Calculated properties

YbFCl (P4/nmm), at 3 GPa
functional: HSE06
remark: doubtful: two programs disagree under PBEsol; 4f levels left out
calculated bandgap energy: 7.3 eV